Computed values

Within PBE, the (010) surface of Ti2NbN3 (space group Immm) (6.5 Å film) is found to have a density of states N(E) averaged over approximately E<sub>F</sub> ± 0.2 eV of 0.428 states/eV per atom.

Within rev-vdW-DF2, a Cl atom occupying a Te lattice site (Cl<sub>Te</sub>) (next to 3 Mo) in hexagonal WMoTe<sub>4</sub> (space group P-6m2) (1 in 16) is found to have a unit-cell edge length a of 3.509 Å, a lattice parameter c of 14.10 Å, a doped-site bond distance d<sub>avg</sub>, averaged over the 3 nearest neighbours of 2.486 Å and a volume change per atom of -1.245 %.

Within PET-OMat-S (machine-learned potential), rhombohedral TiTaSi<sub>2</sub> (space group R-3m) is found to have a lowest ω<sub>opt</sub>(Γ) (< 0 if imaginary) of 155.9 1/cm.

Neutral antisite Sn on the Ge sublattice (Sn<sub>Ge</sub>) (next to 3 Ge and 1 Sn) in trigonal SnGe<sub>4</sub>Si (space group P3m1) (24-atom cell, from the pure elements) was studied in PBEsol, where its E<sub>form</sub> equals 0.11 eV.

Within r²SCAN+D4, a neutral Sb-site vacancy (V<sub>Sb</sub>) (site 4 of 4) in trigonal InGa<sub>5</sub>As<sub>2</sub>Sb<sub>4</sub> (space group P3m1) (36-atom cell) is found to have a calculated E<sub>gap</sub> (HOMO-LUMO) of 0.000 eV.

Within PBE, the orthorhombic PbSiGe<sub>2</sub>(100) surface (space group Pmn2<sub>1</sub>) (10.5 Å film) is found to have a mean nearest-neighbor separation of 2.510 Å, a slab thickness d between the centres of the outermost atoms of 9.508 Å and a minimum interatomic distance of 2.403 Å.

the orthorhombic PdNiSi<sub>2</sub>(010) surface (space group Pmc2<sub>1</sub>) (5.9 Å film) was studied in PBE, where its E<sub>vac</sub> − E<sub>F</sub> equals 4.26 eV.

A S atom occupying a Se lattice site (S<sub>Se</sub>) in permingeatite (Cu<sub>3</sub>SbSe<sub>4</sub>) (1 in 16) was studied in PBE+D3(BJ), where its density of states N(E) averaged over approximately E<sub>F</sub> ± 0.4 eV equals 0.452 states/eV per atom.

A nanosheet of BiSb<sub>3</sub>SeS<sub>3</sub>Te<sub>2</sub> was studied in HSEsol (remark: doubtful: it includes the strain energy of another functional's geometry), where its mixing enthalpy ΔH<sub>mix</sub> with respect to BiSb<sub>3</sub>Se<sub>4</sub>Te<sub>2</sub> and BiSb<sub>3</sub>S<sub>4</sub>Te<sub>2</sub> in the same 2D structure equals -1.723 meV atom⁻¹.

Within PBE, the rock-salt indium monotelluride(001) surface (18.5 Å film) (remark: doubtful: it includes the strain energy of another functional's geometry) is found to have a surface energy per unit area of 0.11 J/m².

Within optB88-vdW, Ta6InSn (space group Pm-3) (remark: doubtful) is found to have a density of states N(E) averaged over approximately E<sub>F</sub> ± 0.4 eV of 1.120 states/eV per atom.

Within PBEsol, the rhombohedral Zn<sub>5</sub>S<sub>4</sub>Se(11-20) surface (space group R3m) (3.8 Å film) is found to have a mean nearest-neighbor separation of 2.252 Å, a slab thickness d between the centres of the outermost atoms of 2.595 Å and a minimum interatomic distance of 2.236 Å.